Calculated properties

Mg2S3SeZn2 in Amm2 was studied in optB88-vdW, where its electron effective mass equals 0.19 mₑ. A sheet of WSeTe (+0.5% biaxial strain in its plane) was studied in PW91, where its calculated min. direct gap equals 1.447 eV.